Calculated properties

* GaAlAs$_2$ (space group P-4m2) in which Zn replaces 6.25% of the Ga atoms (6.8×10²⁰ cm⁻³), chemically ordered alloy, periodic neutral impurities, r2SCAN lattice of the undoped host, spin-orbit coupling neglected: LAK on r2SCAN geometries (remark: not checked against measurements) shift of the lowest split CBM level upon doping 0.039 eV, unfolding weight of the lowest-energy CBM sublevel 50 %, change in energy on doping of the second-lowest level arising from the conduction band edge splitting 0.084 eV, spectral weight of the second-lowest sublevel of the split CBM 36 %, 3rd-lowest CBM sublevel shift (doped minus undoped) 0.415 eV, spectral weight of the third-lowest CBM-derived level 7 %
* IrO$_2$ in P4$_2$/mnm, Ca diffusing by the vacancy mechanism, replacing iridium, with an iridium-site vacancy as its partner: optB86b-vdW on r2SCAN geometries (remark: not checked against measurements; a structure wasn't relaxed in its final electronic state) solute–vacancy binding enthalpy at 0 K (positive when the pair is bound) 0.08 eV
* MoP in P-6m2, Ga diffusing by the vacancy mechanism, replacing molybdenum, with a molybdenum-site vacancy as its partner: PBEsol on r2SCAN geometries (remark: not checked against measurements; a structure wasn't relaxed in its final electronic state; activation energies built on it missed their lab check) migration barrier within the (001) plane 3.72 eV, E$_m$ (3D), upper bound 5.02 eV, peak energy of the highest impurity–vacancy exchange step, measured from the most strongly bound impurity–vacancy pair 3.72 eV
* amorphous In-Zn mixed oxide with a molar In-to-Zn ratio of 2:1, In atom (bonded to 5 O; 3.99 Å from the defect) at interstitial H (charge +1; as a hydroxyl; nearest metals Zn at 2.4 Å, In at 2.5 Å, In at 2.6 Å, In at 2.7 Å and Zn at 2.8 Å): LAK on r2SCAN geometries (remark: such values missed their lab check, which had only other elements; a learned potential made the glass; the sign means little, as η is near 1) ¹¹⁵In quadrupolar coupling constant C_Q 152 MHz